{"compound": "rhombohedral Rh3Al4", "space_group": "R-3m", "method": "DFT (PBEsol)", "density of states N(E) averaged over approximately EF ± 0.2 eV [states/eV per atom]": 0.473}
{"compound": "fluorite-type PtAl2", "space_group": "Fm-3m", "system": "(311) surface, 3.6 Å film", "method": "BEEF-vdW", "density of states N(E) averaged over approximately EF ± 0.2 eV [states/eV per atom]": 0.713}
{"compound": "cubic YGa3", "space_group": "Pm-3m", "system": "(111)-oriented surface, 14.6 Å thin film", "method": "r2SCAN+rVV10", "density of states N(E) averaged over approximately EF ± 0.2 eV [states/eV per atom]": 0.331}
{"compound": "trigonal Ba6PtNi", "space_group": "P-31c", "system": "(10-10)-oriented surface, 13.2 Å thin film", "method": "N12", "density of states N(E) averaged over approximately EF ± 0.2 eV [states/eV per atom]": 0.832}
{"compound": "AuZn2Ga", "system": "(110) film, about 7 Å thick, with Ag for the outermost Au", "method": "hybrid DFT (HSE06)", "density of states N(E) averaged over approximately EF ± 0.2 eV [states/eV per atom]": 0.233}
{"compound": "tetragonal Au5Ag4Ge", "space_group": "P4/mmm", "method": "MS-B86bl", "density of states N(E) averaged over approximately EF ± 0.2 eV [states/eV per atom]": 0.311}
{"compound": "orthorhombic dicobalt carbide", "space_group": "Pnnm", "system": "(110)-oriented surface, 12.2 Å thin film", "method": "BEEF-vdW", "density of states N(E) averaged over approximately EF ± 0.2 eV [states/eV per atom]": 0.955, "spin polarisation in the vicinity of the Fermi level [%]": -35.43, "largest local magnetic moment (spin contribution) [μ_B]": 1.090}
{"compound": "cubic RhIn2", "space_group": "Fm-3m", "system": "(311)-oriented surface, 11.4 Å thin film", "method": "optB88-vdW", "remark": "doubtful", "density of states N(E) averaged over approximately EF ± 0.2 eV [states/eV per atom]": 0.568}
{"compound": "VNi5", "system": "(110) film, film thickness ~9 Å, {311}-oriented with respect to the parent cubic axes, Cu in place of the outermost Ni", "method": "DFT (PBEsol)", "density of states N(E) averaged over approximately EF ± 0.2 eV [states/eV per atom]": 0.860}
{"compound": "cubic Zr2TiAl", "space_group": "Fm-3m", "system": "(110)-oriented surface, 7.2 Å thin film", "method": "hybrid DFT (HSE06)", "density of states N(E) averaged over approximately EF ± 0.2 eV [states/eV per atom]": 0.478, "spin polarisation in the vicinity of the Fermi level [%]": -16.19, "largest local magnetic moment (spin contribution) [μ_B]": 1.803}
{"compound": "Ag2Cu3", "space_group": "I4/mmm", "method": "r2SCAN+SOC", "density of states N(E) averaged over approximately EF ± 0.2 eV [states/eV per atom]": 0.285}
{"compound": "MoNi3", "space_group": "Pmmn", "system": "(001) surface, 8.8 Å film", "method": "hybrid DFT (HSE06)", "density of states N(E) averaged over approximately EF ± 0.2 eV [states/eV per atom]": 0.442}